Computed values

1. gas-phase dissociative ionization e⁻ + AsH2(vinyl) → AsH2 + C2H3⁺ + 2 e⁻: B2GP-PLYP-D3(BJ)//ωB97X-D3(BJ) (remark: not checked against measurements) thermodynamic threshold energy at 0 K 11.60 eV
2. reaction SeOCl2(g) + e⁻ → SeOCl(g) + Cl⁻(g): ωB97M-V//ωB97X-D3(BJ) (remark: not checked against measurements) thermodynamic threshold energy at 0 K -1.44 eV
3. gas-phase dissociative ionization e⁻ + W(tBu)Cl5 → WCl5 + tBu⁺ + 2 e⁻: r2SCAN-D4//ωB97X-D3(BJ) (remark: not checked against measurements) thermodynamic threshold energy at 0 K 7.30 eV
4. the gas-phase dissociative ionization e⁻ + Co(EtCp)2 → Co(EtCp)⁺ + EtCp + 2 e⁻: B2GP-PLYP-D3(BJ)//ωB97X-D3(BJ) (remark: not checked against measurements) thermodynamic threshold energy at 0 K 10.68 eV
5. dissociative ionization of gaseous AlCl3(OH2) into AlCl2(OH2) + Cl⁺ + 2 e⁻ by electron impact: CCSD(T)//ωB97X-D3(BJ) (remark: not checked against measurements) thermodynamic threshold energy at 0 K 18.16 eV
6. gas-phase dissociative ionization e⁻ + Ge(CH2Ph)Cl3 → GeCl3⁺ + CH2Ph + 2 e⁻: ωB97M-V//ωB97X-D3(BJ) (remark: not checked against measurements) thermodynamic threshold energy at 0 K 11.34 eV
7. gas-phase dissociative ionization e⁻ + BMe2(SiCl3) → BMe(SiCl3) + CH3⁺ + 2 e⁻: B2GP-PLYP-D3(BJ)//ωB97X-D3(BJ) (remark: not checked against measurements) thermodynamic threshold energy at 0 K 14.05 eV
8. the gas-phase dissociative ionization e⁻ + SiMe2 → SiMe + CH3⁺ + 2 e⁻: ωB97M-V//ωB97X-D3(BJ) (remark: not checked against measurements) thermodynamic threshold energy at 0 K 12.96 eV